Calculated properties

MnGaSe2Cl (P2/m) by DFT (PBEsol) (remark: not the ground state) -> density of states within about 0.2 eV of the Fermi level 0.207 states/eV per atom, spin polarisation near the Fermi level 20.81 %, largest spin moment on one atom 4.158 μB
Zr2NCl (P-6m2), on the lattice of Ti2NCl by DFT (LDA) -> density of states within about 0.2 eV of the Fermi level 0.299 states/eV per atom, mean Fermi velocity 4.693 10⁵ m/s
BaSrZnAs2 (P3m1) by WC (remark: doubtful) -> density of states within about 0.2 eV of the Fermi level 0.180 states/eV per atom
Ta3NbWMo3 (Cmm2) by AM05 -> density of states within about 0.2 eV of the Fermi level 0.658 states/eV per atom